Simulation summary

Formula; Symmetry; System; expt.; Functional; Remark; Result
gallium antimonide (100) (F-43m) covered by osmium diphosphide (101) (Pnnm); -; -; -; r2SCAN+rVV10 with HSE06 band edges; -; "valence offset (film less substrate) -0.56 eV; conduction offset (film less substrate) 0.20 eV"
trigonal thallium mercury iridium fluoride TlHgIrF6; P-31c; -; -; r2SCAN; -; "field gradient Vzz (Ir) -6.19 ×10²¹ V/m²; field gradient's asymmetry (Ir) 0.00; quadrupole coupling size (Ir) 122 MHz; highest NQR line (Ir) 61.1 MHz"
VNiPt; Pmmm; -; -; r2SCAN+SOC; -; "magnetic anisotropy constant 0.096 MJ/m³; magnetic anisotropy energy 0.046 meV per magnetic atom"
WOF3; C2/m; -; -; r2SCAN+U+rVV10 shifted to the HSE06 gap; -; refractive index at 589 nm 1.69
Hf6FeSn2; P-62m; -; -; r2SCAN+SOC; -; orbital moments (spins along c, Fe) 0.036 μB
tetragonal yttrium gold antimonide Y2AuSb4; P-4m2; Mössbauer hyperfine parameters of 197Au; -; r2SCAN+rVV10; -; "quadrupole splitting (Au) 0.61 mm/s; field gradient Vzz (Au) 5.72 ×10²¹ V/m²; field gradient's asymmetry (Au) 0.00"
amorphous titanium-oxygen (33.3 at.% Ti and 66.7 at.% O); -; C in an interstitial position, averaged over sites; -; r2SCAN; "the same calculation in HSE06 failed its lab check; a learned potential made the glass"; "transition level above valence band (0/-1) 2.90 eV; transition level above valence band (-1/-2) 2.97 eV"
tetragonal magnesium cobalt germanide MgCoGe; P4/nmm; -; -; r2SCAN+SOC; -; "magnetic anisotropy constant -0.0092 MJ/m³; magnetic anisotropy energy -0.0026 meV per magnetic atom"
monoclinic TiO; C2/m; -; density = 4.93 g/cm³ (α, monoclinic, theoretical density); r2SCAN+U; -; "energy above hull 19 meV/atom; density 4.77 g/cm³"
tetragonal Ca-Pt-In compound CaPt2In7; I4/mmm; -; -; r2SCAN; -; "field gradient Vzz (Pt) -1.45 ×10²¹ V/m²; field gradient's asymmetry (Pt) 0.00"
triclinic NaPO3; P-1; for T = 300 K; -; r2SCAN; -; "lattice thermal conductivity 2.0 W/(m K); isotopically pure lattice thermal conductivity 2.0 W/(m K); lattice thermal conductivity in 100 nm grains 1.8 W/(m K); lattice thermal diffusivity 0.91 mm²/s; heat capacity weighted anharmonic linewidth percent of frequency 3.2"
tetragonal MoOF2; I4/m; -; -; r2SCAN+U; -; "electrons per atom (filled shells, Mo 4d) 3.6; band centre from the valence band top (filled shells, Mo 4d) -4.07 eV; electrons per atom (filled shells, O 2p) 4.8; band centre from the valence band top (filled shells, O 2p) -3.79 eV; electrons per atom (filled shells, F 2p) 5.6; band centre from the valence band top (filled shells, F 2p) -5.72 eV"